Simulation summary

## amorphous oxide with a metal composition of In:Ga:Zn = 2:1:1, O atom (bonded to 3 In and 1 Zn; 2.65 Å from the defect) at interstitial H (charge +1; as a hydroxyl; nearest metals Zn at 2.3 Å, In at 2.6 Å, In at 2.7 Å, In at 2.9 Å and In at 2.9 Å)
HSE06 on r2SCAN geometries results
remark: such values missed their lab check; a learned potential made the glass
¹⁷O quadrupole coupling C_Q (eQV_zz/h): -2.08 MHz

## amorphous In-Ga-O with In:Ga = 1:5, O atom (bonded to 3 Ga; 1.59 Å from the defect) at an O vacancy (charge +2; the missing O was bonded to 3 Ga; nearest metals Ga at 2.0 Å, Ga at 2.1 Å, Ga at 2.5 Å, In at 3.0 Å and Ga at 3.3 Å)
HSE06 on r2SCAN geometries results
remark: such values missed their lab check; a learned potential made the glass
¹⁷O quadrupole coupling C_Q (eQV_zz/h): 6.51 MHz

## a-InGaZnO₄ model prepared by cooling at 3 K/ps, O atom (bonded to 1 In, 1 Ga and 1 Zn at 1.86 to 2.09 Å), quenched sample no. 1, free of defects
r2SCAN with semicore states results
remark: such values missed their lab check; a learned potential made the glass
¹⁷O quadrupole coupling C_Q (eQV_zz/h): 4.96 MHz

## amorphous oxide with a metal composition of In:Ga:Zn = 5:1:6, O atom (bonded to 2 In and 1 Zn; 2.91 Å from the defect) at interstitial H (charge -1; as a hydroxyl; nearest metals Zn at 2.3 Å, Zn at 2.4 Å, In at 2.7 Å, In at 2.7 Å and In at 3.1 Å)
LAK on r2SCAN geometries results
remark: such values missed their lab check; a learned potential made the glass; metals trap two of the electrons, and in HSE06 such forms are almost never as stable as charge +1; includes a lasting rearrangement of the glass
¹⁷O quadrupole coupling C_Q (eQV_zz/h): -4.79 MHz

## amorphous Ga-Zn-O with Ga:Zn = 1:5, O atom (bonded to 4 Zn at 1.95 to 2.06 Å), quenched sample no. 2, free of defects
DFT (r2SCAN) results
remark: such values missed their lab check; a learned potential made the glass
¹⁷O quadrupole coupling C_Q (eQV_zz/h): 1.54 MHz
asymmetry ηQ of the quadrupole coupling tensor: 0.41

## amorphous In-Ga-Zn oxide (In:Ga:Zn = 2:1:3), O atom (bonded to 2 In and 2 Zn; to 2 In and 1 Zn without the defect; 3.13 Å from the defect) at an O vacancy holding one H (charge -1; as H on metal; the missing O was bonded to 2 In and 2 Zn; nearest metals Zn at 1.9 Å, In at 1.9 Å, Zn at 2.3 Å, In at 2.6 Å and Zn at 3.7 Å)
LAK on r2SCAN geometries results
remark: such values missed their lab check; a learned potential made the glass; it may ionize in a larger cell; metals trap two of the electrons, and in HSE06 such forms are almost never as stable as charge +1; the sign means little, as η is near 1
¹⁷O quadrupole coupling C_Q (eQV_zz/h): -3.26 MHz

## amorphous In-Ga-O with In:Ga = 3:1, O atom (bonded to 3 In and 1 Ga; 2.61 Å from the defect) at an O vacancy holding one H (charge -1; as H on metal; the missing O was bonded to 3 In and 1 Ga; nearest metals Ga at 1.3 Å, In at 1.7 Å, In at 2.6 Å, In at 2.6 Å and In at 3.7 Å)
HSE06 on r2SCAN geometries results
remark: such values missed their lab check; a learned potential made the glass; metals trap two of the electrons, and in HSE06 such forms are almost never as stable as charge +1
¹⁷O quadrupole coupling C_Q (eQV_zz/h): 2.94 MHz

## amorphous In-Ga-Zn oxide (In:Ga:Zn = 1:1:2), O atom (bonded to 1 In and 2 Ga at 1.83 to 2.21 Å), defect-free, quenched sample 1
LAK on r2SCAN geometries results
remark: such values missed their lab check; a learned potential made the glass
¹⁷O quadrupole coupling C_Q (eQV_zz/h): 5.32 MHz